Simulation summary

* oxygen vacancy in amorphous Ga–Zn–O (Ga:Zn = 2:1), 168-atom cell, configuration 8, Fermi energy at the conduction band edge, ½O2 reference: HSE06 (relaxed in HSE06) (remark: a learned potential made the glass; not checked against measurements) lowest defect formation energy over all sites, charge state 0 2.57 eV
* clean TiN(100) slab, C atom (in C4F5; bonded to C and 2 F; one of 2 alike) of reacted hexafluorobutadiene (split into C4F5 (on Ti) and F (on Ti)), θ = 0.86 nm⁻²: r2SCAN ΔSCF on r2SCAN+rVV10 geometries (remark: not checked against measurements; other products may be lower) ΔBE(C 1s) vs. C bonded to 2 F and C in C4F6(g) after adding Φ of the adsorbate-free surface -5.01 eV, initial-state (IS) contribution to the C 1s core-electron binding energy (CEBE) shift from C coordinated by 2 F and one C in gaseous C4F6, corrected by adding the adsorbate-free substrate's work function -2.11 eV, screening contribution to the C 1s binding energy shift with respect to C bound to 2 F and C in gaseous C4F6 (adsorbate-free surface work function added) -2.90 eV